Simulation summary

Crystal; Symmetry; Method; Remark; E_form [eV/atom]
SnCdSe₂; P6₃mc; DFT (LDA); -; -0.37
ordered V₃Al₀.₅Ga₀.₅; Pm-3; OFR2; doubtful: it includes the strain energy of another functional's geometry; -0.18